Simulation summary

Task: estimate the r2SCAN+D3(BJ) result for C6N6O3 (space group P2_1).
Answer: calculated smallest direct gap 3.063 eV